Computed values

P3 Sb1 Si2 Zn2 (space group C2, #5); SevenNet-l3i5 (machine-learned potential); isotropic shear modulus μ (Hill approximation): 29.74 GPa; Hill-averaged Young's modulus: 77.67 GPa; polycrystalline Poisson's ratio ν (Hill average): 0.306; speed of sound (longitudinal, polycrystalline): 5.210 km/s; polycrystalline transverse sound velocity: 2.757 km/s; Debye temperature (elastic): 331.0 K
SrAu2Al (space group R-3m); PET-MAD-S 1.6 (machine-learned potential); isotropic shear modulus μ (Hill approximation): 29.41 GPa; Hill-averaged Young's modulus: 76.67 GPa; C$_{11}$: 122.6 GPa; C$_{12}$: 52.84 GPa; C$_{13}$: 39.24 GPa; C$_{33}$: 88.34 GPa
Zn2GeTe4 (space group I-4); PBEsol; isotropic shear modulus μ (Hill approximation): 21.27 GPa; Hill-averaged Young's modulus: 53.46 GPa; C$_{11}$: 56.67 GPa; C$_{12}$: 31.50 GPa; C$_{13}$: 25.31 GPa
CuHg2GaSe3S (space group P1); PET-OMAD-S (machine-learned potential); isotropic shear modulus μ (Hill approximation): 19.47 GPa; Hill-averaged Young's modulus: 52.68 GPa; Γ-point frequency of the computational cell's topmost phonon branch: 317.1 cm⁻¹; enthalpy of mixing ΔH$_{mix}$ from the I$\bar{4}$ end members CuHg$_{2}$GaSe$_{4}$ and CuHg$_{2}$GaS$_{4}$: 1.960 meV/atom; polycrystalline Poisson's ratio ν (Hill average): 0.353; speed of sound (longitudinal, polycrystalline): 3.504 km/s
Al1 La3 O1 (space group Pm$\bar{3}$m, #221); PET-OMAD-S (machine-learned potential); isotropic shear modulus μ (Hill approximation): 24.11 GPa; Hill-averaged Young's modulus: 64.11 GPa; C$_{11}$: 118.0 GPa; C$_{12}$: 35.01 GPa; C$_{44}$: 16.50 GPa; polycrystalline Poisson's ratio ν (Hill average): 0.330
Ag2 Cu2 In1 (space group Cm, #8); PET-OMAD-S (machine-learned potential) (remark: doubtful: it relaxed to a cell whose proportions differ from the given one's by over 8%); isotropic shear modulus μ (Hill approximation): 19.79 GPa; Hill-averaged Young's modulus: 56.07 GPa; Γ-point frequency of the computational cell's topmost phonon branch: 178.4 cm⁻¹; enthalpy of mixing ΔH$_{mix}$ from the I4/m end members Ag$_{4}$In and Cu$_{4}$In: 54.80 meV/atom; polycrystalline Poisson's ratio ν (Hill average): 0.416; speed of sound (longitudinal, polycrystalline): 3.740 km/s
Ge1 Ir3 Mn3 Mo3 Si2 (space group Imm2, #44); MACE-MPA-0 (machine-learned potential); isotropic shear modulus μ (Hill approximation): 96.56 GPa; Hill-averaged Young's modulus: 256.0 GPa; Γ-point frequency of the computational cell's topmost phonon branch: 305.2 cm⁻¹; enthalpy of mixing ΔH$_{mix}$ from the F$\bar{4}$3m end members MoMnIrSi and MoMnIrGe: 4.299 meV/atom; polycrystalline Poisson's ratio ν (Hill average): 0.326; speed of sound (longitudinal, polycrystalline): 5.649 km/s
Br6 Mn1 Pt1 (space group R$\bar{3}$, #148); PET-OMat-S (machine-learned potential) (remark: not the ground state); isotropic shear modulus μ (Hill approximation): 15.05 GPa; Hill-averaged Young's modulus: 38.29 GPa; C$_{11}$: 41.40 GPa; C$_{12}$: 13.05 GPa; C$_{13}$: 23.60 GPa; C$_{33}$: 59.43 GPa